DFT results

compound, space group, case, functional, remark, CBM depth below vacuum [eV], experimental value
In2Al4TeSe3S2, -, nanosheet, HSE06@PBE, doubtful, 3.66, -
delta-H4NBr, -, "(110)-oriented surface, 5.6 Å thick film", PBE+D3, -, 1.49, -
Rh2O3, R-3c, "(0001) surface, 9.2 Å film", DFT (LDA), -, 4.94, -
wurtzite ZnO, -, "(10-10)-oriented surface, 5.7 Å thick film", HSE06@PBE, -, 4.43, "electron affinity 4.6 eV (single crystal, (10-10) face, sputtered and annealed, extrapolated to time zero after annealing, ARUPS)"
BiGaO3, R3c, "(11-20) surface, 11.0 Å film", PBEsol+D3, -, 4.09, -
AlSb, F-43m, "(110) surface, 13.1 Å film", HSE06@PBE, -, 3.88, "electron affinity 3.65 eV (single crystal, (110) face, photoelectric threshold minus gap)"
Pt4Te3SSe4, -, nanosheet, RPBE, doubtful, 3.72, -
orthorhombic TiHfO4, "P21212, orthorhombic", "(010)-oriented surface, 7.6 Å thick film", DFT-PBEsol, -, 3.85, -
V2O5, -, "(010)-oriented slab, t ≈ 12 Å, outermost O atoms replaced with Se", DFT-PBEsol, -, 5.33, -
trigonal AlGaInN3, "P3m1, trigonal", "(11-20)-oriented surface, 9.9 Å thick film", DFT-PBE, -, 4.36, -
monoclinic ZrHfO4, "P21/m, monoclinic", "(001)-oriented surface, 7.1 Å thick film", HSE06@PBE, "doubtful: the cells may differ in a second way, such as a distortion that only some of them made, so their differences needn't come from the stated change", 1.57, -
monoclinic GeSiN2O, "Cm, monoclinic", "(010)-oriented surface, 7.5 Å thick film", PBE+D3(BJ), -, 4.96, -
trigonal CuAgCl2, "P3m1, trigonal", "(11-20)-oriented surface, 7.9 Å thick film", DFT-PBEsol, -, 4.21, -
rhombohedral In2SeS, "R3m, rhombohedral", "nanosheet, 1-layer", PBE+D3(BJ), doubtful, 4.33, -
monoclinic Be2Na2O3, "P21/c, monoclinic", "(001)-oriented surface, 7.4 Å thick film", r2SCAN+D3(BJ), -, 1.22, -
monoclinic GaInPAs, "Cm, monoclinic", "(010)-oriented surface, 4.1 Å thick film", HSE06@PBE, -, 3.35, -
trigonal Zn2SSe, "P3m1, trigonal", "(11-20)-oriented surface, 7.9 Å thick film", DFT (LDA), -, 3.57, -
orthorhombic Al2InN3, "Cmc21, orthorhombic", "(110)-oriented surface, 4.9 Å thick film", PBE0@PBE, -, 3.38, -
hexagonal MoSeTe, "P63mc, hexagonal", "nanosheet, 1-layer", HSE06@PBE, doubtful, 3.05, -
trigonal In3As2Sb, "P3m1, trigonal", "(11-20)-oriented surface, 4.4 Å thick film", HSE03, -, 3.48, -
BiSbSe2Te, -, sheet, DFT-PBEsol, -, 4.76, -
monoclinic GeSi2N4, "P21/m, monoclinic", "(010)-oriented surface, 7.4 Å thick film", DFT-PBE, -, 4.65, -
orthorhombic Li3PS2Se2, "Fmm2, orthorhombic", "(110)-oriented surface, 14.4 Å thick film", DFT-PBEsol, -, 3.87, -
tetragonal InScYN3, "I4mm, tetragonal", "(110)-oriented surface, 4.7 Å thick film", DFT (LDA), -, 3.33, -